Relaxed structures from a DFT study of SiH2Cl adsorbed on Si-terminated TaSi2(10-12) precovered with 17.7 Ta per nm²

They can include metastable forms and reference structures, such as a clean host or a free molecule. Learned potentials proposed many of the starting structures, and made any amorphous part.

A slab (ClH2Si61Ta54), relaxed in rev-vdW-DF2 with the first 45 atoms held:
118
Lattice="14.3049 0 0 -4.6427 10.6756 0 0 0 27.5" pbc="T T F"
Si 10.787 1.638 6
Si 6.519 2.264 6.038
Si -0.298 5.197 6
Si 9.74 5.822 6.038
Si 2.923 8.755 6
Si -1.344 9.381 6.038
Si 13.721 0.529 6.488
Si 2.636 4.087 6.488
Si 5.857 7.646 6.488
Ta 8.317 0.564 6.88
Si 4.068 1.101 6.86
Ta 11.538 4.123 6.88
Si 7.289 4.66 6.86
Ta 0.454 7.681 6.88
Si 10.509 8.218 6.86
Ta 0.257 3.004 7.31
Ta 3.478 6.563 7.31
Ta 6.698 10.121 7.31
Ta 1.67 0.107 7.74
Ta 4.891 3.665 7.74
Ta 8.112 7.224 7.74
Si 9.069 3.049 7.759
Si -2.015 6.607 7.759
Si 1.205 10.166 7.759
Si 12.182 1.921 8.132
Si 1.098 5.48 8.132
Si 4.319 9.038 8.132
Si 6.761 2.045 8.581
Si 2.493 2.671 8.62
Si 9.981 5.604 8.581
Si 5.714 6.229 8.62
Si -1.103 9.162 8.581
Si 8.935 9.788 8.62
Si 9.695 0.936 9.069
Si -1.389 4.494 9.069
Si 1.831 8.053 9.069
Si 0.042 1.508 9.442
Si 3.263 5.067 9.442
Si 6.483 8.625 9.442
Ta 4.291 0.971 9.461
Ta 7.512 4.53 9.461
Ta 10.733 8.088 9.461
Ta 10.536 3.411 9.891
Ta -0.548 6.97 9.891
Ta 2.672 10.528 9.891
Ta 11.947 0.49 10.336
Ta 0.858 4.047 10.345
Si 8.252 7 10.345
Ta 4.091 7.618 10.327
Si 5.034 3.444 10.375
Si -2.834 10.561 10.362
Si 8.146 2.33 10.727
Si 11.368 5.884 10.697
Si 0.308 9.45 10.685
Si 2.728 2.437 11.211
Si 12.803 2.994 11.207
Si 5.945 5.982 11.182
Si 1.719 6.598 11.152
Si 9.187 9.552 11.18
Si 4.911 10.164 11.197
Si 8.907 4.839 11.618
Si -2.18 8.39 11.617
Si 5.688 1.315 11.662
Si 10.287 1.936 12.033
Si -0.822 5.522 12.023
Si 2.441 9.056 11.991
Ta 3.479 4.908 12.11
Ta 6.705 8.465 12.059
Ta 0.321 1.355 12.179
Ta 3.384 0.186 12.401
Ta 6.567 3.778 12.446
Ta 9.763 7.295 12.421
Ta 11.187 4.415 12.8
Ta 0.108 7.956 12.754
Ta 7.951 0.863 12.856
Si 12.026 0.257 12.957
Si 1.026 3.999 12.956
Si 4.199 7.373 12.958
Si 6.842 6.247 13.505
Si 9.97 9.664 13.528
Si 3.266 2.7 13.699
Si 12.813 2.803 13.843
Si 1.94 6.571 13.782
Si 5.13 9.991 13.841
Ta 8.904 4.861 14.249
Ta 5.5 1.414 14.317
Ta -2.135 8.374 14.254
Ta 2.603 9.089 14.51
Ta 10.43 1.84 14.592
Ta -0.695 5.446 14.552
Si -0.068 9.789 14.595
Si 7.594 2.794 14.686
Si 10.891 6.312 14.651
Ta 2.043 0.454 14.775
Ta 5.006 4.495 14.789
Ta 8.335 7.951 14.884
Ta 13.303 0.595 15.131
Ta 5.494 7.828 15.124
Ta 0.63 2.751 15.19
Ta 2.258 4.683 15.314
Ta 8.324 0.618 15.886
Ta 11.502 4.123 15.883
Ta 0.502 7.62 15.931
Ta 3.28 6.898 16.14
Ta 6.584 10.048 16.076
Ta 7.094 5.542 16.182
Ta -3.943 9.085 16.245
Ta 3.633 2.216 16.327
Ta 9.002 3.341 16.738
Ta -2.022 6.896 16.734
Ta 1.243 10.418 16.757
Ta 6.268 2.523 16.929
Ta 9.592 6.125 16.909
Ta -1.391 9.735 16.935
H 4.5 2.633 18.03
H 6.185 0.967 18.271
Si 4.319 0.842 18.52
Cl 4.448 1.38 20.542

A slab (ClH2Si61Ta54), relaxed in rev-vdW-DF2 with the first 45 atoms held:
118
Lattice="14.3049 0 0 -4.6427 10.6756 0 0 0 27.5" pbc="T T F"
Si 10.787 1.638 6
Si 6.519 2.264 6.038
Si -0.298 5.197 6
Si 9.74 5.822 6.038
Si 2.923 8.755 6
Si -1.344 9.381 6.038
Si 13.721 0.529 6.488
Si 2.636 4.087 6.488
Si 5.857 7.646 6.488
Ta 8.317 0.564 6.88
Si 4.068 1.101 6.86
Ta 11.538 4.123 6.88
Si 7.289 4.66 6.86
Ta 0.454 7.681 6.88
Si 10.509 8.218 6.86
Ta 0.257 3.004 7.31
Ta 3.478 6.563 7.31
Ta 6.698 10.121 7.31
Ta 1.67 0.107 7.74
Ta 4.891 3.665 7.74
Ta 8.112 7.224 7.74
Si 9.069 3.049 7.759
Si -2.015 6.607 7.759
Si 1.205 10.166 7.759
Si 12.182 1.921 8.132
Si 1.098 5.48 8.132
Si 4.319 9.038 8.132
Si 6.761 2.045 8.581
Si 2.493 2.671 8.62
Si 9.981 5.604 8.581
Si 5.714 6.229 8.62
Si -1.103 9.162 8.581
Si 8.935 9.788 8.62
Si 9.695 0.936 9.069
Si -1.389 4.494 9.069
Si 1.831 8.053 9.069
Si 0.042 1.508 9.442
Si 3.263 5.067 9.442
Si 6.483 8.625 9.442
Ta 4.291 0.971 9.461
Ta 7.512 4.53 9.461
Ta 10.733 8.088 9.461
Ta 10.536 3.411 9.891
Ta -0.548 6.97 9.891
Ta 2.672 10.528 9.891
Ta 11.949 0.494 10.336
Si 5.031 3.439 10.347
Ta 4.086 7.617 10.33
Ta 0.866 4.047 10.354
Si 8.254 6.997 10.35
Si -2.838 10.56 10.36
Si 8.149 2.335 10.721
Si 11.36 5.894 10.706
Si 0.311 9.441 10.693
Si 2.727 2.415 11.198
Si 12.783 3.01 11.202
Si 5.948 5.991 11.186
Si 1.716 6.597 11.157
Si 9.182 9.558 11.187
Si 4.921 10.154 11.176
Si 5.705 1.288 11.639
Si -2.17 8.4 11.625
Si 8.879 4.851 11.656
Si 10.291 1.935 12.027
Si -0.814 5.518 12.015
Si 2.449 9.053 12.022
Ta 3.484 4.914 12.079
Ta 6.706 8.468 12.057
Ta 0.286 1.358 12.156
Ta 3.38 0.188 12.396
Ta 9.753 7.331 12.434
Ta 6.518 3.763 12.45
Ta 7.974 0.825 12.816
Ta 11.162 4.446 12.808
Ta 0.132 7.948 12.782
Si 12.02 0.237 12.965
Si 0.991 3.912 12.957
Si 4.186 7.41 12.956
Si 3.763 2.719 13.482
Si 6.805 6.273 13.534
Si 10.061 9.75 13.535
Si 12.789 2.803 13.769
Si 5.144 10.01 13.849
Si 1.941 6.504 13.86
Ta 5.715 1.341 14.314
Ta 8.852 4.944 14.327
Ta -2.092 8.423 14.253
Ta -0.713 5.462 14.544
Ta 10.425 1.862 14.586
Si 7.771 2.74 14.601
Si 10.901 6.363 14.645
Ta 2.617 9.051 14.572
Si -0.04 9.849 14.607
Ta 2.112 0.657 14.79
Ta 5.273 4.48 14.929
Ta 8.295 8.084 14.857
Ta 13.283 0.619 15.142
Ta 2.438 4.363 15.067
Ta 5.46 7.872 15.144
Ta 0.429 2.846 15.328
Ta 8.33 0.577 15.918
Ta 11.518 4.152 15.868
Ta 0.464 7.708 15.902
Ta 6.556 10.083 16.123
Ta 3.909 2.119 16.25
Ta -3.922 9.154 16.205
Ta 7.117 5.8 16.312
Ta 3.307 6.576 16.265
Ta 9.05 3.409 16.735
Ta -1.983 6.887 16.754
Ta 6.408 2.57 16.856
Si 0.754 5.271 16.904
Ta 9.658 6.228 16.919
Ta -1.406 9.746 16.863
Ta 1.263 10.385 16.958
H 3.174 6.411 18.051
H 0.381 4.835 18.297
Cl 1.855 9.885 19.137

A slab (ClH2Si61Ta54), relaxed in rev-vdW-DF2 with the first 45 atoms held:
118
Lattice="14.3049 0 0 -4.6427 10.6756 0 0 0 27.5" pbc="T T F"
Si 10.787 1.638 6
Si 6.519 2.264 6.038
Si -0.298 5.197 6
Si 9.74 5.822 6.038
Si 2.923 8.755 6
Si -1.344 9.381 6.038
Si 13.721 0.529 6.488
Si 2.636 4.087 6.488
Si 5.857 7.646 6.488
Ta 8.317 0.564 6.88
Si 4.068 1.101 6.86
Ta 11.538 4.123 6.88
Si 7.289 4.66 6.86
Ta 0.454 7.681 6.88
Si 10.509 8.218 6.86
Ta 0.257 3.004 7.31
Ta 3.478 6.563 7.31
Ta 6.698 10.121 7.31
Ta 1.67 0.107 7.74
Ta 4.891 3.665 7.74
Ta 8.112 7.224 7.74
Si 9.069 3.049 7.759
Si -2.015 6.607 7.759
Si 1.205 10.166 7.759
Si 12.182 1.921 8.132
Si 1.098 5.48 8.132
Si 4.319 9.038 8.132
Si 6.761 2.045 8.581
Si 2.493 2.671 8.62
Si 9.981 5.604 8.581
Si 5.714 6.229 8.62
Si -1.103 9.162 8.581
Si 8.935 9.788 8.62
Si 9.695 0.936 9.069
Si -1.389 4.494 9.069
Si 1.831 8.053 9.069
Si 0.042 1.508 9.442
Si 3.263 5.067 9.442
Si 6.483 8.625 9.442
Ta 4.291 0.971 9.461
Ta 7.512 4.53 9.461
Ta 10.733 8.088 9.461
Ta 10.536 3.411 9.891
Ta -0.548 6.97 9.891
Ta 2.672 10.528 9.891
Ta 11.948 0.491 10.339
Ta 0.862 4.046 10.342
Ta 4.089 7.618 10.323
Si 5.026 3.44 10.36
Si 8.256 7.004 10.353
Si -2.836 10.562 10.365
Si 8.148 2.327 10.716
Si 11.364 5.889 10.701
Si 0.302 9.447 10.692
Si 1.719 6.59 11.144
Si 2.735 2.435 11.213
Si 12.801 2.998 11.209
Si 5.952 5.993 11.177
Si 9.189 9.559 11.202
Si 4.915 10.157 11.194
Si 5.682 1.306 11.643
Si 8.9 4.844 11.63
Si -2.174 8.391 11.621
Si 10.277 1.942 12.027
Si -0.817 5.509 12.017
Si 2.441 9.05 11.997
Ta 3.49 4.913 12.096
Ta 6.711 8.473 12.069
Ta 0.315 1.365 12.174
Ta 3.371 0.186 12.42
Ta 6.554 3.772 12.417
Ta 9.766 7.31 12.444
Ta 7.948 0.85 12.826
Ta 11.176 4.42 12.799
Ta 0.113 7.94 12.758
Si 1.037 3.975 12.945
Si 12.013 0.285 12.964
Si 4.196 7.39 12.95
Si 6.837 6.249 13.504
Si 10.016 9.712 13.584
Si 3.369 2.708 13.672
Si 12.792 2.8 13.823
Si 1.95 6.548 13.782
Si 5.098 10.001 13.859
Ta -2.14 8.341 14.246
Ta 5.538 1.371 14.288
Ta 8.874 4.874 14.277
Ta -0.665 5.421 14.545
Ta 2.578 9.086 14.527
Ta 10.373 1.864 14.58
Si 7.621 2.764 14.629
Si -0.082 9.761 14.581
Si 10.9 6.278 14.665
Ta 5.114 4.452 14.806
Ta 2.135 0.489 14.864
Ta 8.35 7.952 14.903
Ta 5.51 7.835 15.099
Ta 13.307 0.655 15.165
Ta 0.599 2.779 15.194
Ta 2.336 4.622 15.261
Ta 8.257 0.612 15.924
Ta 11.515 4.084 15.892
Ta 0.518 7.602 15.915
Ta 3.325 6.857 16.111
Ta 6.547 10.137 16.143
Ta 7.097 5.656 16.234
Ta 3.785 2.178 16.287
Ta 10.317 9.104 16.361
Ta 8.998 3.368 16.73
Ta -1.983 6.799 16.747
Ta 1.148 10.51 16.705
Ta 6.323 2.652 16.896
Ta 9.624 6.151 16.932
Ta -1.401 9.534 16.91
Si 13.287 0.139 17.647
H 7.185 10.135 18.023
H 9.567 9.534 18.133
Cl 13.525 1.268 19.381

A slab (ClH2Si61Ta54), relaxed in rev-vdW-DF2 with the first 45 atoms held:
118
Lattice="14.3049 0 0 -4.6427 10.6756 0 0 0 27.5" pbc="T T F"
Si 10.787 1.638 6
Si 6.519 2.264 6.038
Si -0.298 5.197 6
Si 9.74 5.822 6.038
Si 2.923 8.755 6
Si -1.344 9.381 6.038
Si 13.721 0.529 6.488
Si 2.636 4.087 6.488
Si 5.857 7.646 6.488
Ta 8.317 0.564 6.88
Si 4.068 1.101 6.86
Ta 11.538 4.123 6.88
Si 7.289 4.66 6.86
Ta 0.454 7.681 6.88
Si 10.509 8.218 6.86
Ta 0.257 3.004 7.31
Ta 3.478 6.563 7.31
Ta 6.698 10.121 7.31
Ta 1.67 0.107 7.74
Ta 4.891 3.665 7.74
Ta 8.112 7.224 7.74
Si 9.069 3.049 7.759
Si -2.015 6.607 7.759
Si 1.205 10.166 7.759
Si 12.182 1.921 8.132
Si 1.098 5.48 8.132
Si 4.319 9.038 8.132
Si 6.761 2.045 8.581
Si 2.493 2.671 8.62
Si 9.981 5.604 8.581
Si 5.714 6.229 8.62
Si -1.103 9.162 8.581
Si 8.935 9.788 8.62
Si 9.695 0.936 9.069
Si -1.389 4.494 9.069
Si 1.831 8.053 9.069
Si 0.042 1.508 9.442
Si 3.263 5.067 9.442
Si 6.483 8.625 9.442
Ta 4.291 0.971 9.461
Ta 7.512 4.53 9.461
Ta 10.733 8.088 9.461
Ta 10.536 3.411 9.891
Ta -0.548 6.97 9.891
Ta 2.672 10.528 9.891
Si 5.032 3.441 10.35
Ta 0.861 4.059 10.284
Ta 11.95 0.492 10.363
Si 8.247 7.008 10.367
Ta 4.088 7.613 10.35
Si -2.838 10.56 10.369
Si 8.144 2.324 10.713
Si 11.372 5.884 10.683
Si 0.302 9.44 10.709
Si 2.725 2.421 11.172
Si 12.806 3.024 11.164
Si 5.967 6.002 11.186
Si 1.701 6.606 11.171
Si 9.183 9.565 11.226
Si 4.936 10.12 11.234
Si 5.69 1.285 11.636
Si 8.91 4.829 11.613
Si -2.179 8.419 11.64
Si 10.268 1.963 12.04
Si -0.808 5.513 11.964
Si 2.435 9.046 12.047
Ta 0.286 1.357 12.142
Ta 3.47 4.899 12.05
Ta 6.764 8.484 12.189
Ta 3.361 0.189 12.417
Ta 6.527 3.758 12.432
Ta 9.814 7.3 12.416
Ta 7.951 0.865 12.837
Si 0.939 3.931 12.811
Ta 11.209 4.392 12.768
Ta 0.09 7.953 12.811
Si 12.142 0.453 12.992
Si 4.151 7.337 13.005
Si 3.54 2.654 13.525
Si 6.764 6.136 13.544
Si 9.771 9.807 13.711
Si -1.25 3.04 13.896
Si 1.883 6.425 13.853
Si 4.955 9.931 13.874
Ta 8.93 4.778 14.226
Ta 5.597 1.315 14.291
Ta -2.303 8.447 14.285
Ta -0.697 5.581 14.492
Ta 10.386 1.851 14.577
Si 10.948 6.219 14.616
Ta 2.556 8.927 14.616
Si -0.202 9.821 14.621
Si 7.592 2.766 14.676
Ta 1.99 0.719 14.815
Ta 8.506 7.594 14.825
Ta 5.034 4.451 14.851
Ta 2.115 4.195 15.037
Ta 5.453 7.735 15.159
Ta 7.092 9.937 15.22
Ta 13.575 1.127 15.315
Ta 8.237 0.572 15.891
Ta 11.488 4.054 15.932
Ta 0.4 7.676 15.921
Ta 7.1 5.492 16.22
Ta 3.302 6.39 16.174
Ta 3.795 2.096 16.341
Ta 10.218 9.242 16.292
Ta -0.169 3.74 16.479
Ta 9.002 3.302 16.745
Ta 1.124 10.469 16.728
Ta -2.037 6.832 16.752
Ta 6.334 2.599 16.932
Ta 9.617 6.071 16.929
Ta -1.535 9.671 16.892
Si 2.296 4.034 17.49
H 3.289 2.936 18.164
H 0.96 3.927 18.337
Cl 3.188 5.84 18.626

A slab (ClH2Si61Ta54), relaxed in rev-vdW-DF2 with the first 45 atoms held:
118
Lattice="14.3049 0 0 -4.6427 10.6756 0 0 0 27.5" pbc="T T F"
Si 10.787 1.638 6
Si 6.519 2.264 6.038
Si -0.298 5.197 6
Si 9.74 5.822 6.038
Si 2.923 8.755 6
Si -1.344 9.381 6.038
Si 13.721 0.529 6.488
Si 2.636 4.087 6.488
Si 5.857 7.646 6.488
Ta 8.317 0.564 6.88
Si 4.068 1.101 6.86
Ta 11.538 4.123 6.88
Si 7.289 4.66 6.86
Ta 0.454 7.681 6.88
Si 10.509 8.218 6.86
Ta 0.257 3.004 7.31
Ta 3.478 6.563 7.31
Ta 6.698 10.121 7.31
Ta 1.67 0.107 7.74
Ta 4.891 3.665 7.74
Ta 8.112 7.224 7.74
Si 9.069 3.049 7.759
Si -2.015 6.607 7.759
Si 1.205 10.166 7.759
Si 12.182 1.921 8.132
Si 1.098 5.48 8.132
Si 4.319 9.038 8.132
Si 6.761 2.045 8.581
Si 2.493 2.671 8.62
Si 9.981 5.604 8.581
Si 5.714 6.229 8.62
Si -1.103 9.162 8.581
Si 8.935 9.788 8.62
Si 9.695 0.936 9.069
Si -1.389 4.494 9.069
Si 1.831 8.053 9.069
Si 0.042 1.508 9.442
Si 3.263 5.067 9.442
Si 6.483 8.625 9.442
Ta 4.291 0.971 9.461
Ta 7.512 4.53 9.461
Ta 10.733 8.088 9.461
Ta 10.536 3.411 9.891
Ta -0.548 6.97 9.891
Ta 2.672 10.528 9.891
Ta 11.947 0.491 10.335
Ta 0.86 4.048 10.347
Si 8.253 7 10.345
Ta 4.089 7.617 10.327
Si 5.033 3.445 10.371
Si -2.835 10.563 10.363
Si 8.148 2.33 10.724
Si 11.367 5.887 10.699
Si 0.307 9.446 10.687
Si 2.729 2.437 11.213
Si 12.799 2.999 11.207
Si 5.947 5.986 11.183
Si 1.718 6.596 11.152
Si 9.186 9.553 11.18
Si 4.914 10.159 11.191
Si 8.901 4.842 11.623
Si -2.179 8.393 11.621
Si 5.693 1.313 11.654
Si 10.286 1.936 12.031
Si -0.821 5.518 12.024
Si 2.441 9.052 11.995
Ta 3.483 4.913 12.103
Ta 6.709 8.467 12.061
Ta 0.312 1.357 12.172
Ta 3.384 0.19 12.4
Ta 6.564 3.776 12.442
Ta 9.762 7.301 12.422
Ta 7.954 0.85 12.84
Ta 11.177 4.42 12.8
Ta 0.109 7.952 12.759
Si 12.024 0.261 12.954
Si 1.028 3.983 12.958
Si 4.202 7.377 12.961
Si 6.828 6.255 13.519
Si 9.969 9.674 13.53
Si 3.338 2.703 13.681
Si 12.802 2.805 13.826
Si 1.94 6.558 13.791
Si 5.13 10.001 13.846
Ta 5.536 1.395 14.306
Ta 8.887 4.876 14.262
Ta -2.137 8.386 14.261
Ta 2.61 9.091 14.517
Ta 10.422 1.848 14.59
Ta -0.692 5.443 14.555
Si 10.889 6.316 14.647
Si -0.069 9.792 14.591
Si 7.638 2.768 14.66
Ta 2.046 0.469 14.774
Ta 5.052 4.473 14.794
Ta 8.338 7.96 14.887
Ta 13.294 0.602 15.132
Ta 5.487 7.849 15.133
Ta 0.594 2.758 15.195
Ta 2.295 4.637 15.285
Ta 8.318 0.617 15.917
Ta 11.503 4.13 15.881
Ta 0.498 7.617 15.925
Ta 3.294 6.863 16.127
Ta 6.578 10.066 16.083
Ta 7.095 5.59 16.214
Ta -3.941 9.114 16.25
Ta 3.646 2.154 16.319
Ta 9.002 3.363 16.739
Ta -2.026 6.921 16.726
Ta 1.227 10.401 16.746
Ta 6.279 2.571 16.913
Ta 9.607 6.143 16.918
Ta -1.375 9.765 16.938
H 3.149 1.139 17.977
H 0.135 10.133 18.369
Si 4.759 1.296 18.551
Cl 4.309 1.167 20.588
